We ran HISS on an N vacancy with added H near the Al2O3/GaN(0001) interface (0.9 Å deep in GaN, interface 2, N-face (000-1) GaN/Al2O3) (remark: one site in one model; a metastable level in HSE06; the passivant doesn't stay bonded at the defect; an unsure charge correction; the same calculation in HSE06 missed its lab check) and found that its defect transition level (+4/+3) above E_V of GaN is 1.20 eV, its defect transition level (+3/+2) above E_V of GaN is 1.07 eV and its defect transition level (+2/+1) above E_V of GaN is 3.16 eV.